| Compound | Symmetry | Case | Functional | Result |
|---|---|---|---|---|
| MgNdPtGe2 | I-4m2 | - | LDA+U | DOS within ~0.2 eV of E_F 1.069 states/eV per atom; spin polarization near the Fermi level 75.67 %; maximum atom-resolved spin moment 3.226 Bohr magnetons |
| Ta₄GaSi | I422, tetragonal | using the Zr₄GaSi cell parameters | DFT-PBEsol | DOS within ~0.2 eV of E_F 0.643 states/eV per atom; direction-averaged ω_p 3.074 eV; in-plane Drude plasma frequency 2.183 eV; Drude plasma frequency for light polarized along c 4.338 eV; ⟨ρλ⟩ (orientational average) 18.65 10⁻¹⁶ Ω m²; bulk resistivity × MFP, basal plane 32.20 10⁻¹⁶ Ω m² |